Calculated properties

[r2SCAN meta-GGA] MoP (No. 187), additional atom of niobium, having taken the site of one Mo, which it pushed off: Bader charge on Nb = 1.29 e, magnetic moment on the Nb atom = 0 μB, trace of the relaxation volume tensor = 28.3 Å3, shortest niobium-phosphorus distance = 2.49 Å
[r2SCAN meta-GGA] monoclinic HfO2 (P21/c), Nb on Hf's site next to Zr on Hf's site, charge +1, atom: Nb with 7 O at 1.92 to 2.25 Å, part of the defect: ground-state q_Bader(Nb) = 2.83 e
[r2SCAN meta-GGA] Mo₃Si (No. 223), additional atom of niobium, having taken the site of one Mo, which it pushed off: Bader charge on Nb = 0.85 e, magnetic moment on the Nb atom = 0 μB, trace of the relaxation volume tensor = 28.0 Å3, shortest niobium-molybdenum distance = 2.47 Å, shortest niobium-silicon distance = 2.77 Å
[r2SCAN meta-GGA] an extra Nb atom in amorphous Si3N4, charge +4, mean over cells' lowest sites (remark: a learned potential made the glass; the guest binds to a flaw of the glass in some cells): Bader charge of Nb = 2.21 e, total spin moment M_tot = 1 μB